Simulation summary

Within r²SCAN, a Ga atom (neighbours O at 1.82, 1.82, 1.82 and 1.91 Å; nearest metal Ga at 3.02 Å) in amorphous Ga-Zn-O with Ga:Zn = 5:1 (quenched structure 4, no defects) (remark: not checked against measurements; a learned potential made the glass) is found to have an initial-state Ga 1s core-level shift (CLS) from the mean Ga binding energy in the defect-free film of 0.08 eV.
Within r²SCAN, a Ga atom (with a share of the trapped electrons; neighbours O at 1.89, 1.95 and 1.97 Å; nearest metal Ga at 2.52 Å; 1.97 Å from the defect) at an O vacancy holding one H (charge -1; as H on metal; the missing O was bonded to 1 In and 2 Ga; nearest metals Ga at 1.3 Å, Ga at 2.0 Å, In at 2.2 Å, Ga at 3.5 Å and Ga at 3.6 Å) in amorphous In-Ga-O with In:Ga = 1:5 (remark: not checked against measurements; a learned potential made the glass; metals trap two of the electrons, and in HSE06 such forms are almost never as stable as charge +1; without the cell's charged background, about 0.2 eV higher per unit of positive charge; with the core hole its sign may differ) is found to have an initial-state Ga 1s core-level shift (CLS) from the mean Ga binding energy in the defect-free film of -0.67 eV and a change in the atom's initial-state Ga 1s binding energy on introducing the defect of -0.56 eV.
A Ga atom (bonded to 4 O; 2.42 Å from the defect) at interstitial H (charge +1; as a hydroxyl; nearest metals Ga at 2.4 Å, Ga at 2.4 Å, Ga at 2.8 Å, Zn at 3.0 Å and Ga at 3.1 Å) in In-Ga-Zn oxide (amorphous, 1:4:1 metal atomic ratio) was studied in r²SCAN (remark: not checked against measurements; a learned potential made the glass; without the cell's charged background, about 0.2 eV higher per unit of positive charge; with the core hole its sign may differ), where its initial-state Ga 1s core-level shift (CLS) from the mean Ga binding energy in the defect-free film equals 0.38 eV and its change in the atom's initial-state Ga 1s binding energy on introducing the defect equals 0.38 eV.
Within r²SCAN, a Ga atom (bonded to 5 O; 2.71 Å from the defect) at interstitial H (charge -1; as H on metal; nearest metals Ga at 1.5 Å, Ga at 2.6 Å, Ga at 2.6 Å, Ga at 2.7 Å and Ga at 3.4 Å) in Ga2O3 (amorphous) (remark: not checked against measurements; a learned potential made the glass; usually not the lowest form at this charge; without the cell's charged background, about 0.2 eV higher per unit of positive charge; with the core hole its sign may differ) is found to have an initial-state Ga 1s core-level shift (CLS) from the mean Ga binding energy in the defect-free film of -0.21 eV and a change in the atom's initial-state Ga 1s binding energy on introducing the defect of -0.07 eV.
Within r²SCAN, a Ga atom (bonded to 4 O; 3.56 Å from the defect) at an O vacancy (charge +2; the missing O was bonded to 2 Ga and 1 Zn; nearest metals Zn at 2.2 Å, Ga at 2.7 Å, Ga at 3.3 Å, Ga at 3.5 Å and Zn at 3.5 Å) in amorphous Ga-Zn-O with Ga:Zn = 2:1 (remark: not checked against measurements; a learned potential made the glass; without the cell's charged background, about 0.2 eV higher per unit of positive charge; with the core hole its sign may differ) is found to have an initial-state Ga 1s core-level shift (CLS) from the mean Ga binding energy in the defect-free film of 0.54 eV and a change in the atom's initial-state Ga 1s binding energy on introducing the defect of 0.17 eV.